DFT results

| Crystal | Symmetry | System | Theory | Remark | Highest zone-center phonon [cm-1] | experimental value |
|---|---|---|---|---|---|---|
| AgCl4Cu3 | I-42m, #121 | -1.6% equibiaxial strain in (001) | MACE-MPA-0+D3(BJ) (machine-learned potential) | without LO-TO splitting | 241 | - |
| C3Mg2N6Zn | C2/m, #12 | under 8 GPa | GGA-PBEsol | without LO-TO splitting | 2147 | - |
| HfO6Sn2 | P-31m, #162 | uniaxial strain ε = +1.2% along [0001] | GGA-PBEsol | without LO-TO splitting | 701 | - |
| HIOSr | P63mc, #186 | under 1.5 GPa | r2SCAN meta-GGA | without LO-TO splitting | 3720 | - |
| CuNi2Pt2Ru3 | Fmmm, #69 | - | r2SCAN meta-GGA | without LO-TO splitting | 263 | - |
| F5K4Tl | I4, #79 | - | r2SCAN meta-GGA | without LO-TO splitting | 230 | - |
| pyrophyllite dehydroxylate (Al2O11Si4) | - | - | r2SCAN+D3(BJ) | without LO-TO splitting | 1141 | - |
| NaF2H | P63/mmc | - | r2SCAN meta-GGA | without LO-TO splitting | 2122 | NaF2H (R-3m): highest zone-centre phonon 1500 cm⁻¹ (A2u, HF2 asymmetric stretch, broad band, vibrational and neutron spectroscopy) |
| MnV2 | I4/mmm, #139 | -1.5% equibiaxial strain in (110) | HISS | without LO-TO splitting | 431 | - |
| Ba2LaO6Ta | P21/c, #14 | - | r2SCAN meta-GGA | without LO-TO splitting | 783 | - |
| CeMg2Si2-type As2BaPd2 | - | - | HSE06 hybrid DFT | without LO-TO splitting | 230 | - |
| hexagonal PtSn | - | +1.5% biaxial strain in (0001), no Poisson relaxation | r2SCAN meta-GGA | without LO-TO splitting | 181 | - |
| BaMgAuAg | R3m | - | HSE06 hybrid DFT | without LO-TO splitting | 233 | - |
| CsFr3H4Pt2 | Amm2, #38 | +3% biaxial strain in (100), no Poisson relaxation | HISS | without LO-TO splitting | 1953 | - |
| CuNiRu | P3m1, #156 | - | r2SCAN meta-GGA | without LO-TO splitting | 273 | - |
| Cr2I6Pb | C2/m, #12 | - | r2SCAN+rVV10 | without LO-TO splitting | 218 | - |
| C5Si4Sn | Imm2, #44 | - | PET-OMAD-S (machine-learned potential) | without LO-TO splitting | 845 | - |
| GeNiY | P4/nmm, #129 | - | GGA-PBEsol | without LO-TO splitting | 230 | - |
| BrCl3CsMgRb | I4mm, #107 | +3% equibiaxial strain in (001) | PBEsol+D3(BJ)+SOC | without LO-TO splitting | 291 | - |
| AlCoHfRu | F-43m, #216 | - | HSE06 hybrid DFT | without LO-TO splitting | 297 | - |
| Ag2Cu2LaLuZn6 | Imm2, #44 | +0.8% equibiaxial strain in (010) | GGA-PBEsol | without LO-TO splitting | 239 | - |
| Cd4Zn3Se7 | R3m | - | r2SCAN meta-GGA | without LO-TO splitting | 235 | - |
| BrIPb | R-3m, #166 | - | PET-OMAD-S+D3(BJ) (machine-learned potential) | without LO-TO splitting | 135 | - |
| AsGaIn4Sb4 | Imm2, #44 | - | GGA-PBEsol | without LO-TO splitting | 205 | - |